First-principles data

Crystal	Space group	Case	Theory	Remark	Result	observed
low quartz (SiO₂)	-	point defect Se_O, 1 in every 18 substituted	hybrid DFT (HSE06)	-	theoretical max. energy gap near EF 5.511 eV; theoretical E_gap (HOMO-LUMO) 5.511 eV	undoped SiO2 (quartz, P3121): band gap = 9.0 eV (approximate)
Ga₄NP₃	P3m1	point defect P_N[0], supercell size: 32 atoms, reference: pure elements	hybrid DFT (HSE06)	doubtful: it includes the strain energy of another functional's geometry	formation enthalpy -1.42 eV	-